When the reaction Mo(cht)(CO)2* + H2 → Mo(cht)(CO)2(H2) (which leaves the surface) on amorphous HfO₂ (6.7 OH·nm⁻²) following chemisorption of Mo(cht)(CO)₃ as Mo(cht)(CO)₂* + CO (1.19 nm² cell, gas at 10 Pa) is calculated with transition-state theory on rev-vdW-DF2//r²SCAN+rVV10 (remark: not checked against measurements; a higher saddle may lie on the way; one patch of a glass that a learned potential made; the precursor's own reaction is doubtful; the reference surface relaxed to a lower form; the surface rearranged as it relaxed), the Arrhenius activation energy at 250 °C, relative to the adsorbed state is 0.75 eV, the log10 of the surface reaction rate constant relative to the adsorbed state, k in s⁻¹, T = 250 °C is 4.5, the base-10 logarithm of the reverse rate coefficient in s⁻¹ at 250 °C is 6.8 and the log10 of the reactive sticking probability at 250 °C is -8.8.